Compound	Symmetry	Theory	Result
C8H2O4F4·2H2O	P21/c	r²SCAN+rVV10	mean Bader charge on carbon atoms 0.78 e; mean Bader charge on hydrogen atoms 0.65 e; mean Bader charge on oxygen atoms -1.24 e; mean Bader charge on fluorine atoms -0.67 e
NaAgO	I4/mmm	DFT (r2SCAN)	average atomic basin volume of sodium from Bader analysis 8.6 Å3; average atomic basin volume of silver from Bader analysis 27.4 Å3; average atomic basin volume of oxygen from Bader analysis 14.8 Å3
Mn₃Ca₃N₅	P1̄	DFT (r2SCAN)	maximum sphere-projected spin moment 3.27 μ_B
AuCuYCa	Amm2	DFT (r2SCAN)	mean Bader charge on calcium atoms 1.35 e; mean Bader charge on yttrium atoms 1.59 e; mean Bader charge on copper atoms -1.19 e; mean Bader charge on gold atoms -1.75 e